Task: estimate the DFT-PBE result for CoFe2 [Fmmm] (ε_biax = -1% in the (001) plane).
Answer: mean Fermi velocity 4.088 10⁵ m/s, spin polarisation near the Fermi level -39.87 %, largest spin moment on one atom 2.572 μB, energy relative to the unstrained cell 2.659 meV/atom and mean in-plane stress, positive in tension -3.939 GPa

Task: estimate the DFT-r2SCAN result for L12 LaPd3 [Pm-3m] (-3% biaxial strain in the (001) plane).
Answer: mean Fermi velocity 7.725 10⁵ m/s, energy relative to the unstrained cell 21.34 meV/atom and mean in-plane stress, positive in tension -6.484 GPa

Q: What does DFT-PBE give for full-Heusler FeCo2Ge?
A: The mean Fermi velocity is 2.737 10⁵ m/s and the largest spin moment on one atom is 2.792 μB.

Q: What does DFT-PBEsol give for AuTlTe2 [I-4m2] (-1.5% biaxial strain in the (001) plane)?
A: The mean Fermi velocity is 6.643 10⁵ m/s, the energy relative to the unstrained cell is 1.790 meV/atom and the mean in-plane stress, positive in tension is -0.644 GPa.

Q: What does DFT-PBE give for AuAg3 [Cmmm] (+3% uniaxial strain along [001], other dimensions held) (remark: doubtful)?
A: The mean Fermi velocity is 11.07 10⁵ m/s and the energy relative to the unstrained cell is 7.773 meV/atom.

Task: estimate the DFT-r2SCAN result for Ni2CuSn [P-6m2] (remark: doubtful).
Answer: mean Fermi velocity 4.653 10⁵ m/s

Task: estimate the DFT-PBEsol result for Se (selenium) [C2/m] (at 4.5 GPa).
Answer: mean Fermi velocity 6.324 10⁵ m/s

Q: What does DFT-PBE give for AuCrS2 [R-3m] (remark: not the ground state)?
A: The mean Fermi velocity is 2.793 10⁵ m/s and the largest spin moment on one atom is 2.906 μB.

Q: What does DFT-PBE give for alpha-Ti [P63/mmc] (+1.5% uniaxial strain along [1-100], other dimensions held) (remark: doubtful)?
A: The mean Fermi velocity is 2.509 10⁵ m/s.

Task: estimate the DFT-PBE result for LiAg [Pm-3m] (at the lattice parameters of LiPt) (remark: doubtful).
Answer: mean Fermi velocity 10.76 10⁵ m/s

Task: estimate the DFT-PBE result for TaNbAsP [P3m1] (+2.4% shear strain between [11-20] and [0001]) (remark: doubtful).
Answer: mean Fermi velocity 2.902 10⁵ m/s

Q: What does DFT-r2SCAN give for AuGaTe2 [R3m] (remark: doubtful)?
A: The mean Fermi velocity is 4.166 10⁵ m/s.